First-principles data

Task: estimate the DFT (PBE) result for rhombohedral Al1 Fe1 La2 O6 [R-3, rhombohedral] (-0.75% biaxial strain in the (0001) plane) (remark: not the ground state).
Answer: calculated band gap 0.7 eV